Computed values

Within HSE, a sheet of MoS2 (+2% uniaxial strain along a shortest lattice vector, other dimensions held) is found to have an ionization potential of 6.3 eV.